Simulation summary

* a-ZrO2, reaction Zr-O + H2S → Zr-SH + H-O of one molecule with one Zr-O bond, state: product, site: one 2.01 Å bond selected for low TS energy, attacked Zr neighbours: 6 O, leaving O neighbours: 3 Zr, angles to the bond at O: 99°, 151°: r2SCAN+rVV10 (remark: a learned potential made the glass; other bonds change too; the attacked bond doesn't fully break) Bader charge of the attacked Zr 2.63 e, Bader charge of the leaving O -1.35 e, Bader charge of the molecule's S -0.81 e, Bader charge of the transferred H 0.63 e